formula & functional & remark & adatom migration barrier for hopping in the most favourable direction [eV] & Ea (exchange mechanism, adatom with surface atom) [eV] \\
\hline
lone ruthenium adatom on a pseudomorphic Zn monolayer film on Cu(100) & RPBE & not checked against measurements; the adatom is metastable, as it's lower once it enters or rearranges the surface; the adatom is partly embedded, or the surface buckles under it; functionals disagree on its spin; the added element's arrangement is assumed & 0.468 & 0.449 \\